Computed values

Formula & Space group & Case & Functional & Remark & ΔE$_{f}$ [eV atom⁻¹] \\
\hline
AlP$_{0.969}$N$_{0.031}$ & F-43m & random mixed crystal & r²SCAN & - & -0.7 \\
CuRh$_{2}$S$_{3}$Se & Fd-3m & random mixed crystal & r²SCAN & - & -0.5 \\
Gd$_{2}$Ti$_{0.75}$Sn$_{1.25}$O$_{7}$ & Fd-3m & random mixed crystal & r²SCAN & - & -3.1 \\
CuIn$_{0.25}$Al$_{0.75}$Te$_{2}$ & I-42d & random mixed crystal & r2SCAN+rVV10 & - & -0.4 \\
Hf(SeO3)2 & R3 & - & r2SCAN+rVV10 & - & -1.8 \\
Nb$_{3}$Te$_{0.75}$Bi$_{0.25}$ & Pm-3n & random mixed crystal & r²SCAN & - & -0.2 \\
rhombohedral bismuth ferrite & - & - & r2SCAN+U & - & -1.5 \\
Br$_{6}$CaMgRb$_{2}$ & Fm-3m & - & r2SCAN+rVV10 & - & -2.0 \\
Sc2Se3 & Fddd & - & r²SCAN & - & -2.0 \\
Ba$_{2.238}$Ca$_{0.762}$SnO & Pm-3m & random mixed crystal & r2SCAN+rVV10 & HSE06's gap comes out narrower than the semilocal one, so one of them is wrong & -1.7 \\
AgMn4O8 & I4/m & - & r²SCAN & - & -1.8 \\
RhAlIn (In fraction 0.267) & Pm-3m & random mixed crystal & r²SCAN & - & -0.9 \\
MnP2O6 & C2/c & - & r2SCAN+U & - & -2.4 \\
Cd$_{0.875}$Fe$_{0.125}$Se & P6$_{3}$mc & random mixed crystal & r2SCAN+rVV10 & - & -0.7 \\
Ti$_{0.7}$Mn$_{2.3}$AlC & Pm-3m & random mixed crystal & r²SCAN & - & -0.3 \\
LaCu0.875Ga0.125O3 & R-3c & random alloy & r²SCAN & - & -2.3 \\
BiNi2SnO6 & R3 & - & r²SCAN & - & -1.3 \\
BiMnO(AsO4) & P-1 & - & r2SCAN+U & - & -1.7 \\
(Bi$_{0.625}$Cr$_{0.375}$)$_{2}$Te$_{3}$ & R-3m & random mixed crystal & r2SCAN+rVV10 & - & -0.3 \\
HgAlBr4 & P-1 & - & r2SCAN+rVV10 & - & -1.0 \\
SrSi$_{0.5}$Ge$_{0.5}$O$_{3}$ & C2/c & random mixed crystal & r²SCAN & - & -2.9 \\
BeCl$_{6}$SbTl & P3 & - & r2SCAN+rVV10 & - & -1.3 \\
Pd0.233Zn0.767Cu & Pm-3m & random alloy & r²SCAN & The cell didn't keep the structure that is given, since its atoms lie 0.36 Å (rms) from their sites and it was strained by 11%, so its values are those of a distorted form & -0.2 \\
tantalum diselenide & Fmm2 & - & r2SCAN+rVV10 & - & -0.9 \\
AgHgIS & Pmma & - & r2SCAN+rVV10 & - & -0.3 \\
Ca$_{2}$Cu$_{6}$P$_{5}$ & I4/mmm & - & r²SCAN & - & -0.5 \\
gamma-tantalum oxynitride & - & - & r²SCAN & - & -2.1 \\
ZnCr3(SO4)6 & R3 & - & r²SCAN & - & -1.6 \\
Pb2NbO2(SeO3)2Cl & P21 & - & r²SCAN & - & -1.6 \\
CdZnSe (Cd fraction 0.629) & F-43m & random mixed crystal & r2SCAN+rVV10 & - & -0.8 \\
Ca(Lu$_{0.375}$Al$_{0.625}$)$_{2}$O$_{4}$ & Pnma & random mixed crystal & r²SCAN & - & -3.3 \\
La$_{5}$O$_{15}$Ti$_{4}$ & P-3c1 & - & r²SCAN & - & -3.6 \\